First-principles data

formula; case; functional; remark; vertical charge transition level above the GaAs VBM (charge -2 → -3) [eV]; reorganization energy in the final charge state, q = -2 → -3 [eV]; vertical charge transition level above the GaAs VBM (charge -3 → -2) [eV]; reorganization energy in the final charge state, q = -3 → -2 [eV]; mass-weighted structural difference between the equilibrium geometries in charge states -2 and -3 [amu^½ Å]
V_Ga near the HfO2/GaAs(110) interface; 3.3 Å from interface 2 on the GaAs side, lower GaAs (110) abutting HfO2, 4×As coordination; HSE06; "one site in one model; this method missed its lab check"; 0.92; 0.28; 0.45; 0.20; 3.4